Calculated properties

At the DFT-r2SCAN level, the (110) surface of Mg5Pd4In4 in I4/m (8.6 Å film) shows an average distance from each atom to its closest neighbor of 2.698 Å, a slab thickness between the outermost nuclei of 8.214 Å and a minimum interatomic distance of 2.675 Å.